First-principles data

At the HISS+SOC level, Co₂Ga₂Ge(101̄0) (space group P3̄m1) (d_slab = 6.8 Å) (remark: doubtful: it includes the strain energy of another functional's geometry) shows a surface energy of 1.94 J/m².
According to PBEsol, MnSe(112̄0) (space group P6₃/mmc) (d_slab = 3.8 Å) (remark: not the ground state) has a surface energy of 0.42 J/m².
According to PBEsol, PtAuAg₂(112̄0) (space group R3̄m) (d_slab = 7.0 Å) has a surface energy of 1.46 J/m².
According to LDA, TaWN₂(010) (space group Cmc2₁) (d_slab = 8.7 Å) (remark: doubtful: it includes the strain energy of another functional's geometry) has a surface energy of 2.90 J/m².